Compound & Theory & Remark & Minimum Zr-Zr distance [Å] \\
\hline
(30$\bar{3}$1)[1$\bar{2}$10] symmetric tilt grain boundary of hcp Zr & r²SCAN & a lower structure may exist; may depend on the cell's size & 2.72 \\